{"formula": "(10-10) Rb6HgSe4 surface", "sg": "P63mc", "case": "2 Rb termination above Se, from the bulk band edges", "xc": "r2SCAN+rVV10", "electron affinity [eV]": 1.82}
{"formula": "Ca6Ni5O15", "sg": "P21", "case": "(010) surface, ending in Ca2O over CaO, from the bulk band edges", "xc": "r2SCAN+U", "electron affinity [eV]": 3.23}